Computed values

Formula	Symmetry	Case	expt.	Functional	Remark	Result
NbW3S2Se6	P3m1, No. 156	-	-	GFN1-xTB (tight binding)	-	mean density of states in a window of roughly ±0.4 eV centred on E_F 0.366 states/eV per atom
In3GaSe3S	P3m1, No. 156	under biaxial strain of +3% in the (0001) plane, other dimensions fixed	-	PBE+D3(BJ)	-	average nearest-neighbour interatomic distance 2.618 Å; min. In–1NN distance 2.576 Å; longest In bond length in the first coordination shell 2.806 Å
ScPd2In	Fm-3m, No. 225	with the lattice vectors of ScAg2In	-	PBE	-	second-order elastic constant C44 39.35 GPa; Drude plasma energy ħω_p averaged over directions 5.426 eV; direction-averaged ρλ 10.73 10⁻¹⁶ Ω m²; VRH Poisson's ratio 0.330; longitudinal wave speed c_L in a polycrystal 3.716 km/s; speed of sound (shear waves, polycrystal) 1.871 km/s
Ba2ZrTiO6	Pmm2, No. 25	P = 4 GPa	-	PBEsol	-	cell volume per atom 13.5 Å³/atom
MgSnSeTe	P-6m2, No. 187	-	-	PBEsol+D3	-	mean density of states in a window of roughly ±0.2 eV centred on E_F 0.522 states/eV per atom
Pd2GeSi	P21/m	-	-	SCAN	doubtful: it includes the strain energy of another functional's geometry	ΔH_f -0.56 eV/atom
In5AlP2As4	Pm, No. 6	-	-	r²SCAN	-	average electron effective mass 0.04 m_0
HfSeTe	-	free-standing 2D crystal	-	HSE03	-	E_vac − E_VBM 4.88 eV
RbNa2Ni2F7	I4/mmm, No. 139	-	-	r²SCAN	-	highest spin moment of any atom 1.730 Bohr magnetons
ScAu2FeO4	P-3m1, No. 164	-	-	PBE	not the ground state	density 8.592 g/cm³; average nearest-neighbour interatomic distance 2.064 Å; cell parameter a 3.181 Å; lattice parameter c 12.32 Å; Fe-site bond length averaged over the 6 nearest neighbours 2.093 Å
TiSi	Cmmm, No. 65	uniaxially strained by +1% along [001]	unstrained TiSi (Pnma): density 4.21 g/cm³ (X-ray)	PBEsol	-	cell parameter a 3.593 Å; b 4.119 Å; lattice parameter c 3.826 Å; density 4.455 g/cm³; average nearest-neighbour interatomic distance 2.624 Å; min. Ti–1NN distance 2.624 Å
Ga5AlP4As2	P3m1, No. 156	uniaxial ε_[11-20] = +1.6%, ε_⊥ = 0	-	PBE	-	average nearest-neighbour interatomic distance 2.380 Å; min. Al–1NN distance 2.427 Å; longest Al bond length in the first coordination shell 2.540 Å